compound  case  method  remark  result
β-Si3N4(0001) with 6.0 OH and 6.0 NH per nm², carrying the product of O-H* + Mo(C6H6)2 → O-Mo(C6H6)(C6H6·H)*  reaction Mo(C6H6)(C6H6·H)* + H2 → Mo(C6H6·H)(H2)* + C6H6 (with the co-reactant's H-H bond parted), 1.50 nm² cell  HSE06-D3(BJ)//r²SCAN+rVV10  not checked against measurements; the slab has a lower form  reaction energy (from the separated reactants to the adsorbed products) -0.10 eV; reaction energy (from the separated reactants to the separated products) 0.32 eV; desorption energy of the gaseous product 0.42 eV
bare Cu(111)  reaction CoCp(CO)2 → Co(C5H5)(CO)* + CO* (CoCp(CO)2 = dicarbonyl(cyclopentadienyl)cobalt) at a full inhibitor layer of aniline (bound by aniline → C6H6N* + ½ H2; 5.4 per nm²), less one molecule per cell,, 1.48 nm² cell  optB88-vdW//r²SCAN+rVV10  not checked against measurements  reaction energy (from the separated reactants to the adsorbed products) 1.65 eV
Si(110), with one H on each top Si atom  reaction Si-H* + RuCp2 → Si-Ru(C5H5)* + CpH (RuCp2 = bis(cyclopentadienyl)ruthenium), 1.25 nm² cell  r²SCAN+rVV10  not checked against measurements; other bonds change too  reaction energy (from the separated reactants to the separated products) 1.06 eV
bare tungsten(110)  reaction CHO2* + H2 → HCOOH + H* at a full inhibitor layer of HCOOH (bound by HCOOH → CHO2* + ½ H2; 7.4 per nm²), 1.48 nm² surface unit cell  rev-vdW-DF2//r²SCAN+rVV10  r2SCAN+rVV10 missed its lab check on layers' densities and losses  reaction energy (from the separated reactants to the adsorbed products) 0.79 eV; reaction energy (from the separated reactants to the separated products) 1.77 eV; desorption energy of the gaseous product 0.98 eV
TiN(100) (clean surface)  reaction Co(CO)3(NO) → Co(CO)2(NO)* + CO*, 1.16 nm² surface unit cell  rev-vdW-DF2//r²SCAN+rVV10  not checked against measurements; a structure isn't fully relaxed  reaction energy (from the separated reactants to the adsorbed products, with the surface annealed) -1.87 eV
SiO<sub>2</sub>(101) (α-cristobalite, 4.9 Si-H/nm²)  reaction Si-H* + Hf(MeCp)2Me(OMe) → Si-OMe* + HfH(MeCp)2Me (Hf(MeCp)2Me(OMe) = methoxo(methyl)bis(methylcyclopentadienyl)hafnium), 1.63 nm² surface unit cell  optB88-vdW//r²SCAN+rVV10  not checked against measurements  reaction energy (from the separated reactants to the adsorbed products) -0.41 eV; reaction energy (from the separated reactants to the separated products) 0.36 eV; desorption energy of the gaseous product 0.77 eV
O-precovered Mo(110) (θ = 0.5 ML, threefold hollows, 2×1 structure)  reaction Hf(NMe2)4 → C8H23HfN4* + H* (by C-H scission, on the surface's metal atoms; Hf(NMe2)4 = tetrakis(dimethylamido)hafnium) at a full inhibitor layer of butanethiol (bound by BuSH → C4H9S* + ½ H2; 5.0 per nm²), 1.82 nm² surface unit cell  r²SCAN+rVV10  not checked against measurements; a product has no bond to the surface, and might desorb  reaction energy (from the separated reactants to the adsorbed products) 0.88 eV
amorphous MoO3 with 4.1 OH per nm² (a model of molybdenum's native oxide), carrying the product of Mo(MeCp)(CO)2(NO) → Mo(MeCp)(CO)(NO)* + CO  reaction Mo(MeCp)(CO)(NO)* + H2 → MoH(CO)(NO)* + MeCpH, 1.46 nm² surface unit cell  rev-vdW-DF2//r²SCAN+rVV10  not checked against measurements; one patch of a glass that a learned potential made; the precursor's own reaction is doubtful  reaction energy (from the separated reactants to the adsorbed products) 0.59 eV